Simulation summary

bare Cu(111) surface, ordered monolayer of the carboxylic acid C13H10O2 (R-COOH → RCOO* + ½ H2, R = biphenyl-4-yl), 4.55 molecules/nm², 2 per cell
functional: r²SCAN+rVV10 on rev-vdW-DF2 geometries
remark: this kind of calculation missed its lab check; such changes were mostly too negative
change in work function after coating (Δφ): -1.47 eV